compound	case	functional	remark	result
Mo(110) bearing 0.9 terrace Cl per nm²	etch step *MoOCl + *Cl → MoOCl2(g) (the Mo is an adatom, and takes Cl from the terrace), 1.12 nm² cell	RPBE//r²SCAN+rVV10	not checked against measurements; the open-shell product is less sure	reaction energy to the separated products 3.76 eV; desorption energy of the gaseous product relative to its most stable adsorbed state found 3.26 eV
CH₃CHCHC* → CH₂CHCHC* + H* on Pt(111)	-	optB88-vdW//rev-vdW-DF2	not checked against measurements	ΔE of reaction with adsorbates at infinite separation 0.06 eV
elementary step cyclo[C(CH₂CO)CHCHCHCH]* → cyclo[C(CH₂C)CHCHCHCH]* + O* on the Ir(100) surface	-	r²SCAN+rVV10//rev-vdW-DF2	not checked against measurements	ΔE of reaction with adsorbates at infinite separation -0.06 eV
hydroxylated hexagonal La₂O₃(0001) surface with 10.0 OH/nm²	reaction O-H* + O-AlCl2* → (O)2AlCl* + HCl (later ligand exchange; following O-H* + AlCl3 → O-AlCl2* + HCl; the grafted Al is bonded to one O and one OH of the surface), 1.20 nm² cell	ωB97M-V//r²SCAN+rVV10	not checked against measurements; the initial surface has a lower form	reaction energy to the separated products 1.61 eV
surface reaction CH₃CH₂CH₂_ads → CH₃CHCH₂_ads + H_ads on RuAl(110), Al/Ru termination	-	rev-vdW-DF2	not checked against measurements	ΔE of reaction with adsorbates at infinite separation -0.48 eV
the reaction hfac* → CF3C(O)CC(CF3)O* + H* on Al/Cu-terminated η2-CuAl(001) (axes b < c < a)	hfac: hexafluoroacetylacetonate	rev-vdW-DF2	not checked against measurements	ΔE of reaction with adsorbates at infinite separation 0.68 eV
H transfer from adsorbed N₂H₄ to adsorbed acac, giving Hacac* + NH₂NH*, on Rh(100)	Hacac: acetylacetone (enol), acac: acetylacetonate	rev-vdW-DF2	not checked against measurements	ΔE of reaction with adsorbates at infinite separation -0.42 eV
α-AlF3(01-12) at its fivefold site	ligand transfer F* + SiCl3(CH3) → Cl* + SiFCl2(CH3), which hands Cl to a top Al atom (originally bonded to 5 F), 1.92 nm² cell	r²SCAN+rVV10	not checked against measurements; the ligand ends on another atom	reaction energy ΔE = E(separated products) − E(separated reactants) -0.17 eV; E_des(product) 0.64 eV
elementary step Al(CH₃)₃* → Al(CH₃)₂* + CH₃* on RhAl(110) (Al/Rh termination) precovered with 7.9 CH₃ per nm²	1.01 nm² cell	r²SCAN+rVV10//rev-vdW-DF2	this method puts whole depositions too far uphill; an adsorbed state may be short-lived	ΔE of reaction with adsorbates at infinite separation 0.53 eV
reaction Ni(EtCp)2* + O* → Ni(EtCp)* + cyclo[C(CH2CH3)(O)CHCHCHCH]* on Ni(111)	-	RPBE//rev-vdW-DF2	this method puts whole depositions too far uphill	ΔE of reaction with adsorbates at infinite separation -0.46 eV
low-density amorphous SiO₂	reaction Si-O + H2 → Si-H + H-O of one molecule with one Si-O bond, at one 1.61 Å bond picked as typical, with the attacked Si bonded to 4 O, and the leaving O to 2 Si at an angle of 146° to the bond	r²SCAN on r²SCAN+rVV10 geometries	the same calculation in r2SCAN+rVV10 missed its lab check on reaction energies; the glass is a bond-switching model; the attacked bond doesn't fully break	reaction energy ΔE referenced to the isolated molecule and the bare glass, negative if favorable 1.80 eV
α-phase Al₂O₃(0001) surface after hydroxylation, with an areal density of bridging OH of 15.3 nm⁻²	reaction O-SiMe3* + WF6 → O-WF5* + SiMe3F (inhibitor's displacement; following O-H* + SiMe3(NMe2) → O-SiMe3* + HNMe2; the grafted Si is bonded to one O of the surface), 1.37 nm² cell	ωB97M-V//r²SCAN+rVV10	not checked against measurements; other bonds change too	net reaction energy including product desorption, from separated reactants to separated products -1.02 eV